## MgTiN$_{2}$ (I-42d, no. 122)
r2SCAN results
formation energy from the elements: -1.4 eV per atom

## GeCl$_{3}$ (R-3c, no. 167)
r2SCAN results
formation energy from the elements: -0.7 eV per atom

## ordered Cd$_{0.5}$Zn$_{0.5}$CN$_{2}$ (P-4m2, no. 115)
r2SCAN+rVV10 results
formation energy from the elements: 0.0 eV per atom

## LiHf2S4 (Fd-3m)
r2SCAN results
formation energy from the elements: -1.8 eV per atom

## Y$_{5}$Ir$_{2}$Pb (I4/mcm, no. 140)
r2SCAN results
formation energy from the elements: -0.8 eV per atom

## MoB$_{2}$S$_{4}$ (R3m, no. 160)
r2SCAN+rVV10 results
formation energy from the elements: -0.7 eV per atom

## Ba$_{12}$CoHf$_{10}$TaO$_{36}$ (R3m, no. 160)
r2SCAN+rVV10 results
formation energy from the elements: -3.6 eV per atom

## CuZnAsO4 (Pnma)
r2SCAN+U results
formation energy from the elements: -1.3 eV per atom

## Ac$_{2}$PbSe (Cmcm, no. 63)
r2SCAN+rVV10 results
formation energy from the elements: -1.4 eV per atom

## CuS (R-3m, no. 166)
r2SCAN+D4 results
formation energy from the elements: -0.2 eV per atom
measured: CuS (covellite, P63/mmc): formation enthalpy -53.1 kJ/mol (298.15 K)

## TiCo4Be3 (Im-3m)
r2SCAN results
formation energy from the elements: -0.2 eV per atom

## TaCuSi (P-62m, no. 189)
r2SCAN results
formation energy from the elements: -0.3 eV per atom

## Y$_{3}$PN$_{4}$ (R3m, no. 160)
r2SCAN results
formation energy from the elements: -1.6 eV per atom

## TaFe$_{2}$Ru$_{9}$Ga$_{6}$ (P-31m, no. 162)
r2SCAN results
formation energy from the elements: -0.4 eV per atom

## ordered In$_{0.5}$Ga$_{0.5}$Te (I4/mcm, no. 140)
HSE06+D3 results
formation energy from the elements: -0.3 eV per atom

## ordered Cd$_{0.5}$Zn$_{0.5}$SiAs$_{2}$ (I-4, no. 82)
r2SCAN results
formation energy from the elements: -0.2 eV per atom

## Ge$_{3}$Ir$_{2}$S$_{3}$ (R-3, no. 148)
r2SCAN+rVV10 results
formation energy from the elements: -0.5 eV per atom

## TeSe (P3$_{1}$21, no. 152)
r2SCANh results
formation energy from the elements: 0.0 eV per atom

## Pd4ZnAl3 (I4/mmm)
r2SCAN results
formation energy from the elements: -0.8 eV per atom

## ordered In$_{0.5}$Al$_{0.5}$P (Pna2$_{1}$, no. 33)
HSEsol results
formation energy from the elements: -0.5 eV per atom

## Zr$_{3}$Ti$_{5}$Re (P1, no. 1)
r2SCAN results
formation energy from the elements: -0.1 eV per atom

## Pt$_{2}$Cu$_{3}$ (I4/mmm, no. 139)
r2SCAN results
formation energy from the elements: -0.1 eV per atom

## Hf$_{5}$AlSi$_{2}$ (I4/mcm, no. 140)
r2SCAN results
formation energy from the elements: -0.6 eV per atom

## Cs$_{2}$TlCuGeTe$_{4}$ (P2$_{1}$2$_{1}$2$_{1}$, no. 19)
r2SCAN results
formation energy from the elements: -0.6 eV per atom

## Li$_{6}$C$_{3}$Br$_{2}$ (P2$_{1}$/c, no. 14)
HSE06 results
formation energy from the elements: -0.6 eV per atom

## Li$_{2}$Nb$_{4}$O$_{11}$ (Cc, no. 9)
HSE06 results
formation energy from the elements: -2.7 eV per atom

## Zr$_{4}$O$_{5}$F (P-42m, no. 111)
r2SCAN results
formation energy from the elements: -3.2 eV per atom

## CdAsP (I2$_{1}$2$_{1}$2$_{1}$, no. 24)
r2SCAN results
formation energy from the elements: -0.1 eV per atom

## beta-HgS (F-43m)
r2SCAN+rVV10 results
formation energy from the elements: -0.2 eV per atom
measured: formation enthalpy -54 kJ/mol (β, cubic)

## ThOs$_{2}$P$_{2}$ (P3$_{2}$21, no. 154)
r2SCAN results
formation energy from the elements: -0.9 eV per atom

## CuO (C2/c, no. 15)
r2SCAN+U results
formation energy from the elements: -0.8 eV per atom
measured: CuO (tenorite, C2/c): formation enthalpy -157.3 kJ/mol (298 K)

## CrMn$_{5}$Al$_{2}$Si$_{10}$ (P2, no. 3)
r2SCAN results
formation energy from the elements: -0.2 eV per atom